{"compound": "α-quartz SiO2", "space_group": "P3221", "system": "S on O's site next to interstitial F, in its lowest form at each charge", "method": "HSE", "remark": "not checked against measurements", "relaxation volume for q = -1, EF at the VBM [Å^3]": 42.1, "relaxation volume for q = -1, EF at the CBM [Å^3]": 25.3, "biaxial strain coefficient of the formation energy ((001) plane, tensile strain positive) in charge state -1, Fermi energy at the valence-band maximum [meV/%]": -161, "strain derivative of the defect formation energy for uniaxial stress along [100] (tensile strain positive), charge state -1, EF at the VBM, minimum over defect orientations [meV/%]": -106, "max. dE_f/dε over orientations (uniaxial stress ∥ [100], tensile ε > 0, q = -1, EF = E_VBM) [meV/%]": -46}
{"compound": "O vacancy near the interface of SiO2 on the ±c polar faces of 4H-SiC", "system": "5.2 Å into the amorphous SiO2 from interface 1, the Si face, (0001), of 4H-SiC against SiO2, total charge 0, reaction: Si-Si + a free H atom → Si• + H-Si, or a bridge of H", "method": "RPBE", "remark": "one path at one site in one model; not checked against measurements", "final-state energy relative to the neutral site and a free H atom [eV]": -1.23}